{"compound": "BaMgO2", "space_group": "P3121", "method": "SevenNet-0 (machine-learned potential)", "mean atomic volume [Å^3/atom]": 17.7}
{"compound": "Pb2OPo", "space_group": "P4/nmm", "method": "r2SCAN meta-GGA", "mean atomic volume [Å^3/atom]": 28.1}